First-principles data

Crystal	Symmetry	Method	Result
rhombohedral C4 O1 Sc8	R-3m	r²SCAN	PDOS(E_F) of scandium 3d orbitals per eV per atom of Sc 0.34; PDOS(E_F) of carbon 2p orbitals per eV per atom of C 0.066; PDOS(E_F) of oxygen 2p orbitals per eV per atom of O 0.010
tetragonal C1 Mn2 Ti1	P4/nmm	r²SCAN	magnetic moment per atom 0.0 μ_B/atom
monoclinic F7 Ge1 Pu1	P2_1	r²SCAN shifted to the HSE06 gap	direct-transition absorption onset at α = 1 × 10⁴ cm⁻¹ 3.68 eV; calculated blueshift of the absorption onset from the bandgap 0.01 eV; direct-transition absorption onset at α = 10 × 10⁴ cm⁻¹ 7.00 eV; direct absorption coefficient at 589 nm 0.00 per μm; ideal solar conversion efficiency of a 0.5 micron thick PV cell without phonon-assisted absorption 0.4 %
tetragonal Ni2 P2 U1	I4/mmm	r²SCAN	maximum sphere-projected spin moment 2.16 μB